First-principles data

formula; space group; case; theory; work function [eV]
Fe3Co4Ge2; P-3m1; (0001) surface, ending in half a plane of Ge over Co and Fe; r2SCAN; 4.73
Ba9In4N; I4/m; (110) facet, Ba termination above In; r2SCAN; 2.10
La2Al3Ge4; Cmce; (001) facet, half a plane of Al termination above Ge; r2SCAN; 3.80
Mn5Si2; P41212; (110) surface, ending in Mn8Si2 over Mn; r2SCAN; 3.99
GdAuIn; P-62m; (11-21) facet, 2 Au termination above 2 Gd; r2SCAN; 3.54
CaLaPdZn; Amm2; (100) facet, CaPd termination above LaZn; r2SCAN; 2.99
TaNb4C4; I4/m; (110) surface, ending in NbC over C; r2SCAN; 3.46
ZrAgAl; P-6m2; (0001) surface, ending in half a plane of Zr over AgAl; r2SCAN; 3.00